A metal with a share of the trapped electrons at an O vacancy (charge 0) in gallium zinc oxide (amorphous, 1 Ga per 5 Zn) was studied in r²SCAN ΔSCF (remark: not checked against measurements; a learned potential made the glass; some sites include a lasting rearrangement of the glass), where its core-level Zn 2p binding-energy shift (relative to its element's mean in the defect-free film, mean over 34 sites where that is Zn) equals 0.10 eV, its core-level Zn 2p binding-energy shift (relative to its element's mean in the defect-free film, lowest of 34 sites where that is Zn) equals -0.63 eV, its core-level Zn 2p binding-energy shift (relative to its element's mean in the defect-free film, highest of 34 sites where that is Zn) equals 0.74 eV, its scatter (1σ) of the core-level Zn 2p binding-energy shift (over 34 sites where that is Zn) equals 0.39 eV, its core-level Zn 2p binding-energy shift (relative to its element's mean in the defect-free film, mean over the 6 sites where it's bonded to 2 O) equals 0.57 eV and its core-level Zn 2p binding-energy shift (relative to its element's mean in the defect-free film, mean over the 28 sites where it's bonded to 3 O) equals 0.00 eV. Within LAK ΔSCF on r²SCAN geometries, a Zn atom (neighbours O at 1.87, 1.94, 2.00 and 2.04 Å; nearest metal Ga at 3.04 Å) in gallium zinc oxide (amorphous, 2 Ga per 1 Zn) (quenched structure 6, no defects) (remark: not checked against measurements; a learned potential made the glass) is found to have a core-level Zn 2p binding-energy shift (relative to its element's mean in the defect-free film) of -0.21 eV. Within HSE06 ΔSCF on r²SCAN geometries, a Zn atom (with a share of the trapped electrons; neighbours O at 1.94, 1.98 and 1.99 Å; nearest metal In at 2.72 Å; 2.77 Å from the defect) at interstitial H (charge -1; as a hydroxyl; nearest metals Zn at 2.4 Å, Zn at 2.4 Å, Zn at 2.6 Å, Zn at 2.8 Å and In at 2.9 Å) in indium zinc oxide (amorphous, 1 In per 5 Zn) (remark: not checked against measurements; a learned potential made the glass; it may ionize in a larger cell; metals trap two of the electrons, and in HSE06 such forms are almost never as stable as charge +1; without the cell's charged background, about 0.2 eV higher per unit of positive charge) is found to have a core-level Zn 2p binding-energy shift (relative to its element's mean in the defect-free film) of -0.40 eV. Within HSE06 ΔSCF on r²SCAN geometries, a Zn atom (neighbours O at 1.93, 1.97 and 2.04 Å; H at 1.71 Å; nearest metal Zn at 2.93 Å; 1.71 Å from the defect) at an O vacancy holding one H (charge -1; as H on metal; the missing O was bonded to 4 Zn; nearest metals Zn at 1.8 Å, Zn at 1.9 Å, Zn at 2.1 Å, Zn at 2.1 Å and Ga at 3.5 Å) in amorphous indium gallium zinc oxide with an atomic ratio of In:Ga:Zn = 5:1:6 (remark: not checked against measurements; a learned potential made the glass; it may ionize in a larger cell; metals trap two of the electrons, and in HSE06 such forms are almost never as stable as charge +1; without the cell's charged background, about 0.2 eV higher per unit of positive charge) is found to have a core-level Zn 2p binding-energy shift (relative to its element's mean in the defect-free film) of 0.11 eV. A Zn atom (neighbours O at 1.95, 1.99 and 2.03 Å; H at 1.65 Å; nearest metal Ga at 2.74 Å; 1.65 Å from the defect) at an O vacancy with one H 2.1 Å away (charge -1; as H on metal; the missing O was bonded to 2 Ga and 1 Zn; the metals nearest to the vacant site are Ga at 1.4 Å, Ga at 1.4 Å, Zn at 1.9 Å, Ga at 3.8 Å and In at 3.8 Å) in amorphous InGaZnO4 of low density (5.24 g/cm³) was studied in r²SCAN ΔSCF (remark: not checked against measurements; a learned potential made the glass; metals trap two of the electrons, and in HSE06 such forms are almost never as stable as charge +1; without the cell's charged background, about 0.2 eV higher per unit of positive charge), where its core-level Zn 2p binding-energy shift (relative to its element's mean in the defect-free film) equals 0.03 eV. A Zn atom (neighbours O at 1.91, 1.98 and 2.00 Å; H at 1.67 Å; nearest metal Zn at 2.86 Å; 1.67 Å from the defect) at an O vacancy holding one H (charge -1; as H on metal; the missing O was bonded to 1 In and 2 Zn; nearest metals Zn at 1.8 Å, In at 1.9 Å, Zn at 1.9 Å, In at 3.1 Å and Ga at 3.5 Å) in amorphous In-Ga-Zn oxide (In:Ga:Zn = 3:1:2) was studied in r²SCAN ΔSCF (remark: not checked against measurements; a learned potential made the glass; it may ionize in a larger cell; metals trap two of the electrons, and in HSE06 such forms are almost never as stable as charge +1; without the cell's charged background, about 0.2 eV higher per unit of positive charge), where its core-level Zn 2p binding-energy shift (relative to its element's mean in the defect-free film) equals -0.02 eV. A Zn atom (bonded to 4 O at 1.89 to 2.02 Å; 2.6 Å from the defect's centre; 5.6 Å into the amorphous InGa3Zn2O8 from the interface) at an O vacancy (charge +2; 6.5 Å into the amorphous InGa3Zn2O8 from the interface) in a stack of a-Al$_{2}$O$_{3}$ on a-InGa$_{3}$Zn$_{2}$O$_{8}$ was studied in r²SCAN ΔSCF on HSE06 geometries (remark: atoms' shifts narrowly missed their lab check; one small model of the interface; includes a wider rearrangement of the stack; atoms move off their sites), where its core-level Zn 2p binding-energy shift (relative to the mean line inside the amorphous InGa3Zn2O8 without the defect) equals 1.08 eV. A Zn atom (neighbours O at 1.85, 1.93 and 2.28 Å; H at 1.64 Å; nearest metal Zn at 2.63 Å; 1.64 Å from the defect) at an O vacancy holding one H (charge -1; as H on metal; the missing O was bonded to 1 In, 1 Ga and 2 Zn; nearest metals Zn at 1.8 Å, Zn at 1.9 Å, Ga at 2.1 Å, In at 2.4 Å and In at 3.4 Å) in amorphous indium gallium zinc oxide with an atomic ratio of In:Ga:Zn = 2:3:1 was studied in LAK ΔSCF on r²SCAN geometries (remark: not checked against measurements; a learned potential made the glass; metals trap two of the electrons, and in HSE06 such forms are almost never as stable as charge +1; without the cell's charged background, about 0.2 eV higher per unit of positive charge), where its core-level Zn 2p binding-energy shift (relative to its element's mean in the defect-free film) equals 0.23 eV. Within r²SCAN ΔSCF, a Zn atom (with a share of the trapped electrons; neighbours O at 1.93, 2.06 and 2.09 Å; nearest metal Ga at 2.47 Å; 1.67 Å from the defect) at an O vacancy holding one H (charge -1; as H on metal; the missing O was bonded to 1 Ga and 3 Zn; nearest metals Zn at 1.7 Å, Ga at 1.8 Å, Zn at 2.1 Å, Zn at 2.1 Å and Ga at 3.4 Å) in amorphous In-Ga-Zn oxide (In:Ga:Zn = 1:3:6) (remark: not checked against measurements; a learned potential made the glass; it may ionize in a larger cell; metals trap two of the electrons, and in HSE06 such forms are almost never as stable as charge +1; without the cell's charged background, about 0.2 eV higher per unit of positive charge) is found to have a core-level Zn 2p binding-energy shift (relative to its element's mean in the defect-free film) of -0.25 eV. Within LAK ΔSCF on r²SCAN geometries, a Zn atom (with a share of the trapped electrons; neighbours O at 1.97, 2.19 and 2.20 Å; nearest metal Zn at 2.45 Å; 2.84 Å from the defect) at interstitial H (charge -1; as a hydroxyl; nearest metals Zn at 2.5 Å, Zn at 2.6 Å, Zn at 2.7 Å, Zn at 2.7 Å and Zn at 2.8 Å) in indium zinc oxide (amorphous, 1 In per 3 Zn) (remark: not checked against measurements; a learned potential made the glass; it may ionize in a larger cell; metals trap two of the electrons, and in HSE06 such forms are almost never as stable as charge +1; includes a lasting rearrangement of the glass; without the cell's charged background, about 0.2 eV higher per unit of positive charge) is found to have a core-level Zn 2p binding-energy shift (relative to its element's mean in the defect-free film) of 0.38 eV. Within PBEsol ΔSCF on r²SCAN geometries, a Zn–N defect pair (Zn$_\text{Ga}$–N$_\text{P}$) in zinc blende GaP (charge -1, atom: Zn with 1 N at 2.13 Å and 3 P at 2.41 Å, part of the defect) (remark: such values missed their lab check, which had only other elements; one k-point can split like atoms by about 0.3 eV) is found to have a core-level Zn 2p binding-energy shift (relative to Zn on Ga's site at charge -1) of 0.08 eV. Within HSE06 ΔSCF on r²SCAN geometries, a Zn atom (neighbours O at 1.87, 1.92, 1.96 and 2.21 Å; nearest metal Zn at 2.60 Å; 2.49 Å from the defect) at an O vacancy (charge +2; the missing O was bonded to 1 In and 2 Zn; nearest metals In at 2.2 Å, Zn at 2.3 Å, Zn at 2.5 Å, In at 3.2 Å and In at 3.7 Å) in indium zinc oxide (amorphous, 5 In per 1 Zn) (remark: not checked against measurements; a learned potential made the glass; without the cell's charged background, about 0.2 eV higher per unit of positive charge) is found to have a core-level Zn 2p binding-energy shift (relative to its element's mean in the defect-free film) of 0.45 eV. A Zn atom (neighbours O at 1.81, 1.88 and 1.98 Å; nearest metal In at 2.94 Å; 2.48 Å from the defect) at an O vacancy (charge +2; the missing O was bonded to 2 In and 1 Zn; nearest metals In at 2.4 Å, Zn at 2.5 Å, In at 2.6 Å, In at 3.3 Å and In at 3.6 Å) in amorphous In-Ga-Zn oxide (In:Ga:Zn = 10:1:1) was studied in LAK ΔSCF on r²SCAN geometries (remark: not checked against measurements; a learned potential made the glass; the structure isn't a minimum in HSE06; includes a lasting rearrangement of the glass; without the cell's charged background, about 0.2 eV higher per unit of positive charge), where its core-level Zn 2p binding-energy shift (relative to its element's mean in the defect-free film) equals 0.56 eV. A Zn atom (neighbours O at 1.92, 1.94 and 2.02 Å; H at 1.62 Å; nearest metal Zn at 2.61 Å; 1.62 Å from the defect) at interstitial H (charge -1; as H on metal; nearest metals Zn at 1.6 Å, Zn at 1.7 Å, In at 2.9 Å, In at 3.3 Å and Zn at 3.6 Å) in indium zinc oxide (amorphous, 2 In per 1 Zn) was studied in LAK ΔSCF on r²SCAN geometries (remark: not checked against measurements; a learned potential made the glass; usually not the lowest form at this charge; includes a lasting rearrangement of the glass; without the cell's charged background, about 0.2 eV higher per unit of positive charge), where its core-level Zn 2p binding-energy shift (relative to its element's mean in the defect-free film) equals 0.27 eV. A Zn–F defect pair (Zn$_\text{Ga}$–F$_\text{N}$) in hexagonal GaN (charge +1, atom: Zn with 3 N at 1.94 to 1.95 Å and 1 F at 2.43 Å, part of the defect) was studied in r²SCAN ΔSCF (remark: such values missed their lab check, which had only other elements), where its core-level Zn 2p binding-energy shift (relative to Zn on Ga's site at charge -1) equals 1.58 eV, its initial-state part of the Zn 2p shift (relative to Zn on Ga's site at charge -1) equals 1.57 eV and its final-state (screening) part of the Zn 2p shift (relative to Zn on Ga's site at charge -1) equals 0.01 eV. Within HSE06 ΔSCF on r²SCAN geometries, an interstitial H atom (H$_\text{i}$) in sphalerite ZnSe (charge +1, atom: Zn with 3 Se at 2.37 Å, 2.1 Å from the defect) (remark: such values missed their lab check, which had only other elements) is found to have a core-level Zn 2p binding-energy shift (relative to the perfect crystal) of 0.98 eV.